Simulation summary

Within r²SCAN ΔSCF on r²SCAN+rVV10 geometries, a surface Mo atom (bonded to H and 10 Mo, and to C and Si of the adsorbate; 0.1 Å above the adsorbate-free surface's top heavy atom; one of 2 alike) beside the adsorbed product of the step SiMe3(NMe2) → SiMe3* + NMe2* on Mo(110) (clean surface) (coverage 0.89 per nm²) (remark: its lab check passed, but had no case like this; the product may have lower forms) is found to have a Mo 3d5/2 binding energy (referenced to the Fermi level, calibrated to one measured line) of 227.81 eV, a molybdenum 3d5/2 core-electron binding energy shift (ΔCEBE) from the same level in the substrate of -0.08 eV, an initial-state Mo 3d5/2 chemical shift referenced to the substrate signal of 0.05 eV and a ΔBE_final(Mo 3d5/2) vs. substrate peak of -0.13 eV.